DFT results

Q: What does PBEsol give for the (010) face of ordered Ga0.5Al0.5As (Cm) (d_slab = 10.0 Å)?
A: The computed band gap is 1.31 eV.

Task: estimate the r2SCAN result for the (001) face of magnesium monoxide (d_slab = 4.2 Å).
Answer: computed band gap 4.01 eV
As measured, bulk MgO (rock-salt, Fm-3m) has a band gap of 8.0 eV (approximate value).

Q: What does PBEsol give for Zr3Si3N8 (C2)?
A: The computed band gap is 1.57 eV.

Q: What does r2SCAN give for the (110) face of CsCl-type LaZn (Pm-3m) (d_slab = 13.3 Å)?
A: The computed band gap is 0.00 eV.
Experiment gives bulk LaZn (B2, Pm-3m) a band gap of 0 eV (a metal, no gap).

Task: estimate the HSE06 result for dilithium disulfide (P-62m).
Answer: computed band gap 0.99 eV

Q: What does PBE0@PBE give for the (010) face of GeSi5 (Imm2) (hydrogen-terminated film, 5.8 Å thick)?
A: The computed band gap is 2.78 eV.

Q: What does LAK give for Sr5Al9 (R-3m)?
A: The computed band gap is 0.00 eV.

Q: What does PBE give for the (110) face of Pt2AgZn (P4/mmm) (d_slab = 8.1 Å)?
A: The computed band gap is 0.00 eV.